Computed values

Boltzmann equation in r2SCAN+U predicts that Sc2Cu2Ba4O9 [No. 69] (remark: without scattering by spins) has a ratio of the largest to the smallest principal lattice thermal conductivity at room temperature in r2SCAN with a Hubbard U correction of 1.2, a lattice thermal conductivity κl along the lowest-conductivity direction, calculated with r²SCAN+U at room temperature of 2.84 W/(m K) and an average lattice thermal conductivity at room temperature from the Boltzmann transport equation with r2SCAN+U of 3.24 W/(m K). DFT-r2SCAN gives BeZn3Se4 [No. 215] (temperature: 100) a lattice contribution to the c-axis thermal conductivity at 100 K from Boltzmann transport theory at the r2SCAN level of 61.48 W/(m K).